harmonic transition-state theory on optB88-vdW//rev-vdW-DF2 run on reaction Ru(PhEt)(chd)* → Ru(cyclo[CH2CHCHCHCHCH])(PhEt)* + H* on Ru(0001) precovered with 5.0 H per nm², 1.59 nm² cell, PhEt: ethylbenzene, chd: 1,3-cyclohexadiene (remark: the same calculation in rev-vdW-DF2 missed its lab check on clean surfaces' barriers; the search may have missed a lower arrangement of the layer; may be too fast, as any rise to the separated fragments isn't counted) finished: lg(k_fwd/s⁻¹) at 200 °C = 2.8, lg(k_fwd/s⁻¹) at 300 °C = 4.6, lg(k_fwd/s⁻¹) at 400 °C = 5.9
harmonic transition-state theory on r2SCAN+rVV10//rev-vdW-DF2 run on the reaction Mo(C6H6)(CO)2* → Mo(C6H6)(CO)* + CO* on Mo(110) (remark: the same calculation in rev-vdW-DF2 missed its lab check on barriers; the saddle has no imaginary mode on a rigid slab; the barrier may be too low, as DFT didn't follow the whole path) finished: lg(k_fwd/s⁻¹) at 200 °C = 6.3, lg(k_fwd/s⁻¹) at 300 °C = 7.5, lg(k_fwd/s⁻¹) at 400 °C = 8.3